Crystal, Space group, Theory, Result
BaTiWO6, "P6_322, No. 182", r2SCAN, volume per atom 14.8 Å³/atom
LiBaP, "P6_3/mmc, No. 194", PBE, theoretical minimum direct energy gap 1.04 eV
NaMn2CrO6, "P6_3/m, No. 176", r²SCAN+rVV10, bulk modulus K 75 GPa
SrBe4O5, C2/c, r²SCANh, volume per atom 9.5 Å³/atom
LiInSe2, "P-3m1, No. 164", HSEsol, E_form -0.94 eV/atom
KBe2F5, "P-3, No. 147", r2SCAN, volume per atom 12.6 Å³/atom
Li17Cr7O24, "P1, No. 1", r2SCAN, ρ 3.61 g/cc; E_coh 4.69 eV/atom
CsMoCl4, P4/mmm, r²SCAN+U+rVV10, ρ 3.20 g/cc; energy above the convex hull of competing phases 157 meV per atom